First-principles data

Q: What does r2SCAN+rVV10 give for monoclinic (P21/c) HfO2 with Lu on 6.25% of the cation sites and compensating vacancies on 1.56% of the O sites (stress-free, one quasi-random Hf30Lu2O63 cell)?
A: The mean Born charge of lutetium is 3.78 e, the mean Born charge of hafnium is 5.11 e and the mean Born charge of oxygen is -2.55 e.